Computed values

Task: estimate the HSE06 result for C10H14N4NiO10 in P-1 (remark: doubtful).
Answer: orientationally averaged effective hole mass (harmonic average) 3.705 m_0

Q: What does r2SCAN+rVV10 give for PbGe2Si5 in Pmm2 (at 2 GPa) (remark: doubtful)?
A: The optical extinction coefficient at a wavelength of 589 nm is 0.725.

Task: estimate the PBEsol result for CoNiP in P4/nmm (-1.5% biaxial strain in the (100) plane).
Answer: calculated VBM–CBM gap 0.00 eV

Q: What does r2SCAN give for Ga4Al3PAs6 in R3m?
A: The ΔEf is -0.54 eV/atom.

Q: What does PBEsol give for ScBr2I in P63/mmc?
A: The DOS near EF (about ±0.2 eV) is 0.670 states/eV per atom.

Task: estimate the HSE06 result for Pt3RuNi4 in Pmm2 (remark: doubtful).
Answer: ΔEf -0.11 eV/atom

Q: What does LAK give for NbAgGe2 in P4/nmm?
A: The DOS near EF (about ±0.2 eV) is 0.331 states/eV per atom.

Task: estimate the optPBE-vdW result for Au4Ag3In3Sn2 in R3m (remark: doubtful: it includes the strain energy of another functional's geometry).
Answer: ΔEf -0.05 eV/atom

Task: estimate the vdW-DF3-opt2 result for ZrP2O6F2 in P-3m1.
Answer: volume per atom 13.8 Å3/atom

Task: estimate the PBEsol result for CaGeO3 wollastonite in P-1 (+1.6% biaxial strain in the (001) plane).
Answer: CBM effective mass 0.44 m_0

Q: What does r2SCANh give for K2Au2ZrTe4 in C222?
A: The calculated min. direct gap is 1.552 eV and the 50th-percentile optical transition energy is 4.098 eV.

Task: estimate the WC result for V5MnFe4 in P4/mmm (remark: doubtful: it includes the strain energy of another functional's geometry).
Answer: ΔEf -0.09 eV/atom